Calculated properties

1. Li2PbSb2O7 (I4/mmm): PBE lowest q = 0 optical phonon frequency ν_opt (minus sign if imaginary) 47.82 cm-1
2. alpha-quartz beryllium fluoride: MACE-MPA-0+D3(BJ) (machine-learned potential) lowest q = 0 optical phonon frequency ν_opt (minus sign if imaginary) 90.67 cm-1
3. Pt5AgCu3Al3 (P2/m, monoclinic): MACE-MPA-0 (machine-learned potential) lowest q = 0 optical phonon frequency ν_opt (minus sign if imaginary) 64.42 cm-1
4. α′-Ag3In (Pm-3m): PBEsol lowest q = 0 optical phonon frequency ν_opt (minus sign if imaginary) 97.56 cm-1
5. In2GaB2P5 (R3m): PET-OMat-S (machine-learned potential) lowest q = 0 optical phonon frequency ν_opt (minus sign if imaginary) 43.97 cm-1
6. yttrium niobate (Cmmm, orthorhombic): PBEsol lowest q = 0 optical phonon frequency ν_opt (minus sign if imaginary) -179.7 cm-1, mean high-frequency relative permittivity 5.331, direction-averaged n(0) 2.309
7. GeBi3SbSe7 (P3m1): rVV10 lowest q = 0 optical phonon frequency ν_opt (minus sign if imaginary) -26.52 cm-1
8. Mg3Zn2CdS3Se3 (P31m, trigonal), +2.4% strain applied along the [0001] axis: r²SCAN+D4 lowest q = 0 optical phonon frequency ν_opt (minus sign if imaginary) 65.66 cm-1, mean high-frequency relative permittivity 4.927, direction-averaged n(0) 2.220
9. SbNiO3 (R-3c, rhombohedral): MACE-MPA-0 (machine-learned potential) (remark: doubtful: it relaxed to a cell whose proportions differ from the given one's by over 8%) lowest q = 0 optical phonon frequency ν_opt (minus sign if imaginary) -153.7 cm-1
10. In3GaSe3S (P3m1), at 1 GPa: rVV10 lowest q = 0 optical phonon frequency ν_opt (minus sign if imaginary) 21.12 cm-1
11. ordered Ga0.5Al0.5P0.25Sb0.75 (P-4m2, tetragonal), keeping the Ga2Al2AsSb3 lattice: MACE-MPA-0 (machine-learned potential) lowest q = 0 optical phonon frequency ν_opt (minus sign if imaginary) 57.93 cm-1
12. alpha-mercury sulfide, (0001) biaxial strain, ε = -1%: revPBE+D3(BJ) lowest q = 0 optical phonon frequency ν_opt (minus sign if imaginary) 34.97 cm-1
13. PbHgSe2, two-dimensional (2D) nanosheet, strained +1.5% along both in-plane axes: PBEsol+D3 lowest q = 0 optical phonon frequency ν_opt (minus sign if imaginary) 11.95 cm-1
14. CdHgSTe (P3m1), +1% biaxial strain in the (0001) plane: PBEsol lowest q = 0 optical phonon frequency ν_opt (minus sign if imaginary) 23.18 cm-1
15. ZrSe2 (P-3m1): GFN1-xTB (tight binding) (remark: doubtful: it relaxed to a cell whose proportions differ from the given one's by over 8%) lowest q = 0 optical phonon frequency ν_opt (minus sign if imaginary) 127.0 cm-1
16. ordered Ge0.5Si0.5O2 (I-4, tetragonal): PBE lowest q = 0 optical phonon frequency ν_opt (minus sign if imaginary) 146.5 cm-1
17. In2GaP3 (Imm2, orthorhombic): PET-OMAD-S (machine-learned potential) lowest q = 0 optical phonon frequency ν_opt (minus sign if imaginary) 64.37 cm-1
18. CsAu3Se2 (P-3m1, trigonal), -2.25% (10-10) biaxial strain, out-of-plane dimension fixed: r2SCAN lowest q = 0 optical phonon frequency ν_opt (minus sign if imaginary) 38.93 cm-1
19. HfSSe (P3m1): optB88-vdW lowest q = 0 optical phonon frequency ν_opt (minus sign if imaginary) 100.3 cm-1
20. Pb5S2SeTe2 (R3m): MACE-MPA-0 (machine-learned potential) lowest q = 0 optical phonon frequency ν_opt (minus sign if imaginary) 23.71 cm-1
21. ordered Cd0.5Zn0.5S0.5Se0.5 (Pmm2, orthorhombic): PBEsol lowest q = 0 optical phonon frequency ν_opt (minus sign if imaginary) 59.57 cm-1
22. In3AsSb2 (Imm2, orthorhombic): PBE lowest q = 0 optical phonon frequency ν_opt (minus sign if imaginary) 41.87 cm-1
23. Ge3As4 (I-43d, cubic), (001) biaxial strain, ε = +0.8%: PBEsol lowest q = 0 optical phonon frequency ν_opt (minus sign if imaginary) 38.98 cm-1
24. Ni4Cu5Sn3 (P3m1, trigonal): PET-OMat-S (machine-learned potential) lowest q = 0 optical phonon frequency ν_opt (minus sign if imaginary) 43.85 cm-1